According to PBEsol, In2GaP3 in I-4m2 (ε_biax = -1% in the (110) plane) has a perpendicular strain ε⊥ along the (110) normal of 1.044 %.
According to HSE06@PBE, InNbO4 in P2/c (+1.8% shear strain between [001] and [010]) has a calculated bandgap energy of 4.9 eV.
According to r2SCAN+rVV10, AgIn in P-6m2 has a DOS within ~0.2 eV of EF of 0.269 states/eV per atom and an average band velocity magnitude at EF of 11.84 10⁵ m/s.
At the PBE level, Be2NiAgAl2 in Pm (at p = 12 GPa) shows a DOS within ~0.4 eV of EF of 0.293 states/eV per atom.
According to PBE, K2TeCl3Br3 in R3m (remark: without LO-TO splitting) has a highest Γ-point phonon frequency of 258 cm^-1.
According to PBE, SrPd2PAs in P4mm has a ΔEf of -0.8 eV/atom.
At the LDA level, a freestanding sheet of WMoO6 (in-plane εxx = εyy = -0.75%) (remark: doubtful) shows an IP of 8.3 eV.
At the LDA level, SrSc2TiO6 in R3 shows a mean atomic volume of 12 Å^3/atom.
According to CHGNet 0.3.0 (machine-learned potential), K2La2Zr3O10 in I4/mmm has a mean atomic volume of 16 Å^3/atom.
At the PBE0@PBE level, Ta3NbN4 in C2 (+1.12% shear strain between [010] and [100]) shows a calculated bandgap energy of 1.6 eV.
According to PBEsol+D3(BJ), Be3MgS2Te2 in R3m has a harmonic mean of the directional hole effective masses of 0.371 m_0.
According to EAM (force field), hcp Ag in P63/mmc (-3.6% biaxial strain in the (0001) plane, other dimensions held) (remark: without LO-TO splitting) has a highest Γ-point phonon frequency of 194 cm^-1.